Calculated properties

compound  symmetry  case  theory  remark  result
Ta_5 on Si(111) terminated with 1 ML CH3, counted as one CH3 per top Si atom  -  most stable cluster geometry obtained, surface reaction not included  r2SCAN+rVV10  this method missed its lab check; rests on an intact structure that is metastable against reacting with the surface  energy per atom above the bulk-metal reference 3.64 eV; average energy per atom needed to remove all atoms of the cluster from the surface to vacuum as free atoms 4.67 eV; dissociation energy into adsorbed 3-atom and 2-atom clusters 7.32 eV
β-gallium(III) oxide  C2/m, monoclinic  Ga vacancy (V_Ga), at the Ga site with 4 O neighbors (average distance 1.84 Å), spin moment 1 μB in the 0 charge state and 2 μB in the -1 charge state, with the 0 charge state in a metastable structure  HSE  one charge is never the lowest (negative U); may be a broken-symmetry spin state; such values missed their lab check  lattice relaxation energy in charge state 0, starting from the relaxed structure of charge state -1 1.03 eV; SHR in charge state 0, from the geometry of charge state -1 25; effective phonon energy at charge 0, 0/-1 configuration coordinate 35 meV; lattice relaxation energy in charge state -1, starting from the relaxed structure of charge state 0 1.48 eV; SHR in charge state -1, from the geometry of charge state 0 35; effective phonon energy at charge -1, 0/-1 configuration coordinate 38 meV